SnGe5C2 (R3m) / HSE / average volume per atom 18.6 A^3/atom
Na2PbCdCl6 (R3), +1% uniaxial strain along [1-100] / HSE12 / calculated E_g^dir 5.143 eV
Al3Cu2 (P-3m1), +3.6% shear strain between [11-20] and [0001] / DFT-LDA / density of states N(E) averaged over approximately E_F ± 0.2 eV 0.253 states/eV per atom / energy difference ΔE with respect to the unstrained lattice 3.226 meV per atom / stress in shear 1.877 GPa
Sn4Sr2TeS5 (C2) / AM05 / effective mass of electrons 0.18 m_0